DFT results

(0001)-oriented Nb2Mn surface in P-3m1, 14.2 Å thick | GGA-PBE (remark: doubtful) | DOS within ~0.2 eV of EF 0.940 states/eV per atom
InW in Pm-3m | GGA-PBE | calculated density 13.53 g/cm^3 | average nearest-neighbor distance ⟨dNN⟩ 2.877 Å | mean nearest-neighbour (NN) distance of tungsten for a coordination number of 8 2.877 Å | mean nearest-neighbour (NN) distance of indium for a coordination number of 8 2.877 Å
HfTiGeSi3 in C2, (100) surface, 4.3 Å film | r2SCAN meta-GGA | DOS within ~0.2 eV of EF 0.487 states/eV per atom
CaZrGa2Pb2 in Amm2 | GGA-PBE | DOS within ~0.2 eV of EF 0.552 states/eV per atom
Ti3Se4 in P63/m, neutral missing Ti atom (v(Ti)), supercell size: 28 atoms, chemical potential limit: Ti-rich | GGA-PBE | E_form 2.40 eV
(001)-oriented AgZr2 surface in I4/mmm, 18.2 Å thick | GGA-PBE | surface energy 2.28 J m⁻²
(010)-oriented Nb2Cr2CN surface in P21/m, 9.1 Å thick | GGA-PBEsol (remark: doubtful: a missing or small moment may come from starting with too little spin, or none) | DOS within ~0.2 eV of EF 0.689 states/eV per atom
ZrW2 in I41/amd, neutral missing W atom (v(W)), -2.4% biaxial (001) strain, 24-atom supercell, W-rich conditions | PET-OMat-S (machine-learned potential) | E_form 3.29 eV
LiOH, neutral H vacancy in a sheet, 24-atom cell, from the pure elements | SCAN (remark: doubtful: it includes the strain energy of another functional's geometry) | E_form 2.85 eV
Zn2SiGeN4 in Pc | PBE+D3(BJ) | hole effective mass (harmonic mean over directions) 1.044 m_e
HPbOBr in Pnma, neutral Pb-on-Br antisite, 32-atom cell | DFT-LDA (remark: doubtful: the moment doesn't fit the electron count, so bands are partly filled on this k-mesh) | total magnetization of the cell 2.311 μB | largest on-site spin moment 0.386 μB
ScTaB4 in Pmmm | r2SCAN meta-GGA | DOS within ~0.4 eV of EF 0.106 states/eV per atom